DFT results

Calculations on the InxGa1−xP (x = 0.4375)/GaP heterojunction grown on AlP(001) with HSE06 + SOC yield a barrier height for electrons going from In0.4375Ga0.5625P to GaP of 0.0358 eV, a barrier height for holes going from In0.4375Ga0.5625P to GaP of 0.146 eV, a calculated energy gap of In0.4375Ga0.5625P of 1.97 eV and a calculated energy gap of GaP of 2.15 eV.
With r2SCAN+rVV10 with HSE06 band edges, we obtain for the zinc-blende BN(100)/BaSe3(001) interface a barrier height for holes going from BN to BaSe3 of -0.724 eV and a barrier height for electrons going from BaSe3 to BN of 3.21 eV.
Calculations on Fm-3m Al(111) on R-3m Bi2Te2Se(0001) with r2SCAN+rVV10 yield a shortest interatomic distance across the interface of 2.90 Å and an interface dipole Δ of -0.208 eV.
With r2SCAN+rVV10, we obtain for rhombohedral Al2O3(0001) covered by Ar(111) an interface separation energy of 0.204 J/m^2, a shortest interatomic distance across the interface of 2.96 Å and an interface dipole Δ of -0.462 eV.
With r2SCAN+rVV10, we obtain for AgCu2PS4(010) covered by Zr(0001) a shortest interatomic distance across the interface of 2.45 Å and an interface dipole Δ of -0.626 eV.
Calculations on Na solute in Al at 650 K with r2SCAN yield a GB segregation free energy of -0.837 eV, a GB segregation energy at the energetically preferred site of -0.920 eV and a misfit volume ΔV of 9.49 Å³.
With r2SCAN+rVV10, we obtain for cubic CdSe(110) covered by CdZnTe2(100) [zincblende (110)] an interface separation energy of 0.896 J/m^2, a shortest interatomic distance across the interface of 2.62 Å and an interface dipole Δ of -0.156 eV.
Calculations on monoclinic Ga2O3(100) covered by HoTe(100) with r2SCAN+rVV10 yield a shortest interatomic distance across the interface of 3.02 Å and an interface dipole Δ of -0.517 eV.
With r2SCAN, we obtain for cubic Y3InO6 (space group Ia-3) an enthalpy of formation of -3.34 eV/atom.
Calculations on the monoclinic HfZrO4(10-2) [ferroelectric hafnia (210)]/BiTaO4(010) interface with r2SCAN+rVV10 with HSE06 band edges yield a barrier height for holes going from HfZrO4 to BiTaO4 of -0.274 eV and a barrier height for electrons going from BiTaO4 to HfZrO4 of 1.23 eV.
Calculations on LuN(100) covered by LaBi(100), fit 2 with r2SCAN+rVV10 (remark: this method failed a lab check: work of separation) yield an interface separation energy of 0.711 J/m^2.
With r2SCAN+rVV10 with HSE06 band edges, we obtain for an Ag(110) contact to CaZrO3(001), fit 2 (remark: this method failed a lab check: a barrier's change between two metals on one substrate) a ΦBn of 2.28 eV and a ΦBp of 3.35 eV.